Simulation summary

aluminium nitride (AlN), lithium replacing aluminum, charge +1, spin 3/2, about C3v symmetry, nucleus: N with 3 Al at 1.89 to 1.92 Å and 1 Li at 2.09 Å, with the most spin, mean of 3 alike by DD-PBE0 on HSE06 geometries → isotropic ¹⁴N hyperfine coupling a 6.01 MHz, axial ¹⁴N hyperfine coupling b (A∥ = a + 2b) 11.2 MHz, quadrupole coupling eQVzz/h of ¹⁴N 5.41 MHz, net spin on the atom (in its Voronoi cell) 0.718 electrons
gallium(III) nitride (GaN), gold interstitial defect, charge +2, spin 1/2, about Cs symmetry, nucleus: N with 4 Ga at 1.92 to 1.95 Å, 2.91 Å from the atom with the most spin, mean of 2 alike by PBEsol on HSE06 geometries → isotropic ¹⁴N hyperfine coupling a 3.04 MHz, axial ¹⁴N hyperfine coupling b (A∥ = a + 2b) 2.24 MHz, net spin on the atom (in its Voronoi cell) 0.041 electrons